Simulation summary

formula & space group & system & method & remark & net magnetic moment μ [μ_B/atom] & experimental value \\
\hline
LaMn2Si2 & I4/mmm & (101) surface, 7.4 Å film & BLYP & - & 0.81 & - \\
bcc Co & - & - & WC & - & 1.74 & saturation moment per atom = 1.41 μB (bcc) \\
MnVSi₂(100) surface & P2₁, no. 4 & 4.6 Å slab & DFT (LDA) & - & 0.00 & - \\
MnFe₂(0001) surface & P3̄m1, no. 164 & 9.7 Å slab & DFT-PBE & doubtful & 1.34 & - \\
B2 CoFe(110) surface & Pm3̄m, no. 221 & 11.9 Å slab & DFT-PBEsol & - & 2.22 & - \\
ScHfCo₂ & Fm3̄m, no. 225 & - & BLYP & - & 0.26 & - \\
MnZn4Se5 & R3m & - & DFT-PBE & - & 0.50 & - \\
V₂RuIrO₈ & P2/m, no. 10 & - & BLYP & - & 0.09 & - \\
α-TiCl₃ & R3̄, no. 148 & - & r²SCAN+D3(BJ) & - & 0.25 & - \\
Y3TiO6 & R3 & - & DFT-PBE & - & 0.10 & - \\
TiMo3CN3 & P3m1 & - & DFT (r2SCAN) & - & 0.09 & - \\
Heusler MnNi₂Sb(110) surface & - & 6.2 Å slab & DFT (LDA) & - & 0.97 & - \\
Fe₂CoMn & P4/mmm, no. 123 & - & DFT-PBE & - & 1.86 & - \\
MoPtS₃Se & Pm, no. 6 & - & optB88-vdW & - & 0.01 & - \\
Na₂CoSnO₄(010) surface & C2/m, no. 12 & 4.7 Å slab & DFT (r2SCAN) & - & 0.46 & - \\
ScBi₂FeO₆ & R3, no. 146 & - & DFT (LDA) & not the ground state & 0.50 & - \\
B2 GdCd(110) surface & - & 5.3 Å slab & DFT-PBEsol & - & 3.85 & - \\
Fe₃CoPtNi(010) surface & Amm2, no. 38 & 5.6 Å slab & DFT-PBE & - & 1.94 & - \\
MnCoSn2O6 & R3 & - & DFT-PBEsol & not the ground state & 0.79 & - \\
VSe₂ & P3̄m1, no. 164 & 2D form, 1L & optB88-vdW & - & 0.16 & - \\
Fe(111) surface & Fm3̄m, no. 225 & 5.9 Å slab & DFT (LDA) & - & 0.00 & - \\
TiHf₂NbO₈ & Pmmm, no. 47 & - & DFT-PBE & doubtful: the run may have ended in a false, metastable or unconverged electronic or spin state & 0.00 & - \\
RuCoPtNi(110) surface & P4mm, no. 99 & 5.6 Å slab & DFT-PBEsol & doubtful & 0.28 & - \\
FeTa2O6 & P42/mnm & (100) surface, 9.6 Å film & hybrid DFT (HSE06) & - & 0.44 & - \\
LiFeAs(100) surface & P4/nmm, no. 129 & 7.6 Å slab & vdW-DF-C09 & - & 0.56 & - \\
NiFe & - & slab cut parallel to the (110) plane, ~9 Å slab cut parallel to the {100} planes of the cubic parent structure & DFT (LDA) & - & 1.61 & - \\
CoRhAg₂Cu₄ & P4/nmm, no. 129 & - & DFT-PBEsol & - & 0.21 & - \\
La₂MnGa₆ & Fm3̄m, no. 225 & - & DFT (LDA) & - & 0.25 & - \\
CoNiBr4 & C2/m & - & DFT-PBEsol & - & 0.83 & - \\
B20 MnSi & P213 & (001) surface, 9.1 Å film & DFT (LDA) & - & 0.81 & - \\
MnCoPd2 & Pmmm & - & DFT-PBE & - & 1.59 & - \\
Co₂PdNi(110) surface & Pmmm, no. 47 & 6.2 Å slab & DFT-PBEsol & - & 1.19 & - \\